First-principles data

Within DD-PBE0 on HSE06 geometries, the Zn-vacancy pair (Zn_Al–V_Al) in aluminum nitride (AlN) (charge 0, spin 1, about Cs symmetry, nucleus: Al with 4 N at 1.87 to 1.88 Å, 3.82 Å from the atom with the most spin, mean of 2 alike) (remark: the ground state is unsure; may be spin-contaminated; the isotropic part lacks core polarization) is found to have an isotropic ²⁷Al hyperfine coupling a of -14.0 MHz and an axial ²⁷Al hyperfine coupling b (A∥ = a + 2b) of 0.66 MHz.
Within HSE06, the C-F pair (C_Al–F_O) in alpha-Al2O3 (R-3c) (charge +3, spin 1/2, about C1 symmetry, nucleus: Al with 5 O at 1.80 to 1.92 Å, 1.9 Å from the atom with the most spin) (remark: the isotropic part lacks core polarization) is found to have an isotropic ²⁷Al hyperfine coupling a of -17.6 MHz and an axial ²⁷Al hyperfine coupling b (A∥ = a + 2b) of 1.08 MHz.